Calculations on NbHfPbBaO6 in F-43m, no. 216 with PBEsol (remark: doubtful: the cell and its end members may not have kept one structure) yield a mixing energy relative to Ba2HfNbO6 and Pb2HfNbO6 in the Fm-3m structure of 1.396 meV atom⁻¹.